an O vacancy near the interface of amorphous HfO2 on amorphous InGaZn4O7 (0.6 Å into the amorphous InGaZn4O7 from interface 1) was studied in HSE06 (remark: one site in one model; shallow levels aren't counted; a nearby site is lower; a lower state of another sort isn't counted; includes a wider rearrangement of the stack; a lower structure may be missing), where its stable charge across the gap of amorphous InGaZn4O7 equals 2 e.